Calculated properties

[ωB97M-V/SMD//B3LYP-D4] the third transition state in the aqueous cleavage of the Hf-O bond of Hf(OH)3-OHf(OH)3 (a cluster model of HfO2) by HF, 4 further explicit waters, etchant at 1 mol/L, a path on which the metal first binds the new group; at this point: Hf-O breaks: WBI(Hf–O_leaving) = 0.10, central Hf atomic charge (IAO) = 1.79 e, q_IAO(leaving O) = -0.69 e
[ωB97M-V/SMD//B3LYP-D4] the second intermediate in the aqueous cleavage of the Hf-O bond of Hf(OH)3-OHf(OH)3 (a cluster model of HfO2) by HF, 1 further explicit water, etchant at 1 mol/L, a path on which the metal first binds the new group; at this point: with the bond whole and a new group other than water on the metal: WBI(Hf–O_leaving) = 0.45, central Hf atomic charge (IAO) = 1.85 e, q_IAO(leaving O) = -0.82 e, Wiberg bond order (WBO) of the new hafnium–fluorine bond = 0.68
[ωB97M-V/SMD//B3LYP-D4] the first transition state in the aqueous cleavage of the Hf-O bond of Hf(OH)3-OHf(OH)3 (a cluster model of HfO2) by H2PO4⁻, 3 further explicit waters, etchant at 1 mol/L, a path on which the metal first binds the new group; at this point: Hf-O forms: WBI(Hf–O_leaving) = 0.54, Wiberg bond index of the forming Hf–O bond = 0.06
[ωB97M-V/SMD//B3LYP-D4] the second transition state in the aqueous cleavage of the Hf-O bond of Hf(OH)3-OY(OH)2(H2O) (a cluster model of doped or mixed HfO2) by HCl, 3 further explicit waters, etchant at 1 mol/L, its parts already together, a path on which the metal first binds the new group; at this point: Hf-O breaks: WBI(Hf–O_leaving) = 0.07
[ωB97M-V/SMD//B3LYP-D4] the second transition state in the aqueous cleavage of the Hf-O bond of HfF3-OSi(OH)3 (a cluster model of a silicate of Hf) by H2O2 (keeping its O-O bond), 3 further explicit waters, etchant at 1 mol/L, a path on which the metal first binds the new group; at this point: 2 H transfers: WBI(Hf–O_leaving) = 0.57